Computed values

formula	space group	method	E_f [eV atom⁻¹]
Br2CsIn	Cmcm	r²SCAN+rVV10	-1.31
InNiY2	Amm2	r²SCAN	-0.37
ordered GeSe0.5S0.5	P2_1/m	rev-vdW-DF2	-0.29
Co4Ge2La3Si2	I4/mmm	r²SCAN	-0.58